TiN/HfO2 (1.8 nm)/SiO2 (0.4 nm) stack with 1 Al in the cap plane, 2 N in the O plane and 4 Hf in the contact plane; PBE; separation work: 7.19 J/m²
NiSi2-contacted silicon with the Co-first A-type interface at a doping level of 3×10²⁰/cm³; PBEsol; separation work: 2.47 J/m²
Y3Si5 on Si, Lu first, doped to 3 × 10²⁰ cm⁻³; PBEsol; separation work: 2.76 J/m²; depth of the Fermi level in the slab's own bands: 0.015 eV
TiC/HfO2 (1.8 nm)/SiO2 (0.4 nm) stack with 1 Al in the cap plane, 2 N in the O plane and 4 Hf in the contact plane; PBE; separation work: 7.41 J/m²
CoSi2-contacted silicon with the Ni-first A-type interface at a doping level of 3×10²⁰/cm³; PBE; separation work: 2.37 J/m²; depth of the Fermi level in the slab's own bands: 0.00 eV; log₁₀ ρ_c (p-type): -8.90 Ω cm²
TaC/2.75 nm HfO2/0.5 nm SiO2 (O plane: 3 N, contact plane: 1 Nb + 3 Ru); PBEsol rigid separation; separation work: 5.88 J/m²
WC on 2.1 nm HfO2 and 0.5 nm SiO2, cap plane with 1 Sc, oxygen plane with 3 C; PBEsol rigid separation; separation work: 7.47 J/m²